Simulation summary

1. AgCr₂S₄ (space group C2/m): r2SCAN (remark: elastically unstable) elastic constant (C44) 34.2 GPa, elastic constant (C55) 25.0 GPa, elastic constant (C66) 2.4 GPa, elastic constant (C15) 1.4 GPa, elastic constant (C25) 8.4 GPa, elastic constant (C35) -9.8 GPa
2. C₂Fe₂O₇ (space group P321): r²SCAN+U elastic constant (C11) 36.1 GPa, elastic constant (C12) 10.6 GPa, elastic constant (C13) 6.9 GPa, elastic constant (C33) 7.3 GPa, elastic constant (C44) 3.4 GPa, elastic constant (C14) 2.1 GPa
3. Al₂GaTi₅ (space group I4/mmm): r2SCAN elastic constant (C11) 176 GPa, elastic constant (C12) 88.3 GPa, elastic constant (C13) 101 GPa, elastic constant (C33) 154 GPa, elastic constant (C44) 105 GPa, elastic constant (C66) 91.8 GPa
4. Ba2PtSi (space group P21/m): r2SCAN (remark: elastically unstable) elastic constant (C44) -0.2 GPa, elastic constant (C55) 14.9 GPa, elastic constant (C66) -1.0 GPa, elastic constant (C15) 0.0 GPa, elastic constant (C25) -2.9 GPa, elastic constant (C35) -1.1 GPa
5. Al₁₁Cr₄ (space group P1̄): r2SCAN elastic constant (C11) 199 GPa, elastic constant (C12) 13.5 GPa, elastic constant (C13) 65.8 GPa, elastic constant (C22) 232 GPa, elastic constant (C23) 52.4 GPa, elastic constant (C33) 209 GPa
6. Sr6Sc2Al4O15 (space group C2): r2SCAN elastic constant (C46) 1.8 GPa
7. BaNi2N4 (space group Cmmm): r2SCAN elastic constant (C11) 110 GPa, elastic constant (C12) 51.5 GPa, elastic constant (C13) 17.2 GPa, elastic constant (C22) 69.5 GPa, elastic constant (C23) 26.4 GPa, elastic constant (C33) 673 GPa
8. CrRh₃Zn₂ (space group Cmmm): r2SCAN elastic constant (C44) 126 GPa, elastic constant (C55) 124 GPa, elastic constant (C66) 52.9 GPa
9. BaBiLaO₆Sr (space group P1̄): r2SCAN elastic constant (C44) 49.5 GPa, elastic constant (C55) 42.3 GPa, elastic constant (C66) 64.1 GPa, elastic constant (C14) 3.4 GPa, elastic constant (C15) 0.7 GPa, elastic constant (C16) 4.4 GPa
10. GePt₉Y₂ (space group P4/mmm): r2SCAN elastic constant (C11) 248 GPa, elastic constant (C12) 170 GPa, elastic constant (C13) 170 GPa, elastic constant (C33) 264 GPa, elastic constant (C44) 82.3 GPa, elastic constant (C66) 75.6 GPa
11. Cu₁₀Sb₃ (space group P6₃/m): r2SCAN elastic constant (C11) 142 GPa, elastic constant (C12) 86.6 GPa, elastic constant (C13) 103 GPa, elastic constant (C33) 184 GPa, elastic constant (C44) 51.7 GPa
12. CaMgP₂Sr (space group Cmc2₁): r²SCAN+rVV10 elastic constant (C44) 33.9 GPa, elastic constant (C55) 43.3 GPa, elastic constant (C66) 47.3 GPa
13. Sc(IO3)3 (space group R-3): r²SCAN+rVV10 elastic constant (C15) 13.7 GPa
14. Sr2NiCuAl4 (space group Amm2): r2SCAN elastic constant (C44) 30.4 GPa, elastic constant (C55) 30.8 GPa, elastic constant (C66) 64.2 GPa
15. O₄WZn₂ (space group C2/c): r²SCAN+U elastic constant (C46) -3.4 GPa
16. Ni7Sn3 (space group C2/m): r2SCAN elastic constant (C44) 80.9 GPa, elastic constant (C55) 44.1 GPa, elastic constant (C66) 86.1 GPa, elastic constant (C15) 3.6 GPa, elastic constant (C25) 16.1 GPa, elastic constant (C35) -19.2 GPa
17. C21H15BiO6 (space group R3): r²SCAN+rVV10 elastic constant (C11) 31.1 GPa, elastic constant (C12) 11.3 GPa, elastic constant (C13) 10.9 GPa, elastic constant (C33) 18.2 GPa, elastic constant (C44) 7.7 GPa, elastic constant (C14) -4.6 GPa
18. Ag₅Mg (space group R32): r2SCAN elastic constant (C11) 138 GPa, elastic constant (C12) 84.6 GPa, elastic constant (C13) 58.4 GPa, elastic constant (C33) 157 GPa, elastic constant (C44) 22.4 GPa, elastic constant (C14) 0.1 GPa
19. FeGe₂O₇Sm (space group P2₁/c): r²SCAN+U elastic constant (C11) 184 GPa, elastic constant (C12) 81.5 GPa, elastic constant (C13) 104 GPa, elastic constant (C22) 293 GPa, elastic constant (C23) 108 GPa, elastic constant (C33) 233 GPa
20. Ca₂HfO₆V (space group C2/m): r²SCAN+U elastic constant (C46) -7.3 GPa
21. Cs2AgH3 (space group C2/c): r2SCAN elastic constant (C11) 17.7 GPa, elastic constant (C12) 6.9 GPa, elastic constant (C13) 6.7 GPa, elastic constant (C22) 17.4 GPa, elastic constant (C23) 7.5 GPa, elastic constant (C33) 22.6 GPa
22. C₂₈H₂₆Mn₂N₄O₁₀ (space group P1̄): r²SCAN+rVV10 elastic constant (C45) -5.1 GPa, elastic constant (C46) 5.6 GPa, elastic constant (C56) -6.1 GPa
23. Ag₂CuO₁₂P₄ (space group C2/c): r2SCAN elastic constant (C11) 170 GPa, elastic constant (C12) 6.6 GPa, elastic constant (C13) 57.9 GPa, elastic constant (C22) 68.4 GPa, elastic constant (C23) 12.6 GPa, elastic constant (C33) 78.7 GPa
24. LaAuIn (space group Imm2): r2SCAN elastic constant (C11) 140 GPa, elastic constant (C12) 39.4 GPa, elastic constant (C13) 70.0 GPa, elastic constant (C22) 98.3 GPa, elastic constant (C23) 42.9 GPa, elastic constant (C33) 127 GPa